We ran r²SCAN on intermetallic Nb3WFe8 in P3m1 and found that its average QTAIM atomic volume of Nb is 14.6 Å3, its average QTAIM atomic volume of W is 18.0 Å3 and its average QTAIM atomic volume of Fe is 12.6 Å3.

When Sb3O4F in Cc is calculated with r2SCAN+rVV10, the conduction-band effective mass is 1.50 m₀.

When intermetallic Cu6AuAl in P-6m2 is calculated with r²SCAN, the C_abs/V of a small sphere in water (400–700 nm) is 23 μm²/μm³ and the C_abs/V of a small sphere in water (700–1350 nm) is 2.2 μm²/μm³.

We ran r²SCAN on intermetallic La2RhIr3Sn4 in P-4m2 and found that its La 5d partial density of states at the Fermi level per eV per La atom is 0.72, its La 4f partial density of states at the Fermi level per eV per La atom is 0.084, its Rh 4d partial density of states at the Fermi level per eV per Rh atom is 0.40, its Ir 5d partial density of states at the Fermi level per eV per Ir atom is 0.50, its Sn 5s partial density of states at the Fermi level per eV per Sn atom is 0.046 and its Sn 5p partial density of states at the Fermi level per eV per Sn atom is 0.37.

When Hf3Ti7Ga3Sb3 (hafnium titanium gallium antimonide) in P-62m is calculated with r²SCAN, the net magnetic moment μ is 0.00 μB/atom.

When Ag2FeInO4 (silver iron indium oxide) in P-3m1 is calculated with r2SCAN+U, the shortest Fe–O bond length is 2.07 Å, the shortest Ag–O bond length is 2.08 Å and the shortest In–O bond length is 2.15 Å.

When intermetallic NiPt4Cu3 in I4/mmm is calculated with r²SCAN, the Ni-site Vzz is 2.03 ×10²¹ V/m², the quadrupole asymmetry parameter for nickel is 0.00, the Ni NQCC (absolute value) is 7.95 MHz and the highest NQR transition frequency for Ni is 3.97 MHz.

We ran r2SCAN+U+rVV10 on Mn2AtCl3 in P-3m1 and found that its electron eff. mass (ab plane) is 1.2 m₀.

When Cs2WOCl5 in I4mm is calculated with r2SCAN+U+rVV10, the largest sphere-integrated spin magnetic moment is 0.33 Bohr magnetons.

We ran HSE06 on Rb2GeOSe2 in P-1 and found that its calculated smallest direct gap is 3.42 eV and its calculated band gap in the presence of spin-orbit coupling is 3.26 eV.

We ran r²SCAN on Ni2SiP in Pbca and found that its shear modulus is 76.9 GPa, its E is 201 GPa, its Poisson's ratio (μ) is 0.31, its ρ is 5.96 g/cc, its inverse volume compressibility is 174 GPa and its universal anisotropy factor AU is 0.43.

When BaSeS2 in C2/c is calculated with r2SCAN+rVV10, the elastic tensor component C44 is 12.7 GPa, the elastic tensor component C55 is 14.9 GPa, the elastic tensor component C66 is 15.6 GPa, the elastic tensor component C15 is 12.8 GPa, the elastic tensor component C25 is 15.6 GPa and the elastic tensor component C35 is 8.9 GPa.

We ran r²SCAN on LaCe5N6 in C2/m and found that its local magnetic moment on La is 0.03 Bohr magnetons.

When Sc3Mg3Pt2 in P-62m is calculated with r²SCAN, the formation energy per atom is -0.72 eV/atom.

When SrRh2O4 (strontium rhodium oxide) in Pnma is calculated with r2SCAN shifted to the HSE06 gap, the calculated onset–gap separation (E_onset − E_gap) is 0.40 eV, the direct absorption onset at α = 10 μm⁻¹ is 3.19 eV, the α_dir(589 nm) is 0.00 per μm and the limiting efficiency of a 0.5-micrometre-thick solar cell based on the direct absorption spectrum is 7.3 %.

When intermetallic V4Mo3Ir in P4/mmm is calculated with r²SCAN, the formation energy per atom is -0.32 eV/atom.